{"formula": "VCrNi8", "sg": "P4/m", "xc": "SevenNet-0 (machine-learned potential)", "frequency of the lowest Γ-point optical mode (negative values denote imaginary frequencies) [1/cm]": 135.0}
{"formula": "ZrTa2C", "sg": "Cmmm", "xc": "optPBE-vdW", "frequency of the lowest Γ-point optical mode (negative values denote imaginary frequencies) [1/cm]": 105.3}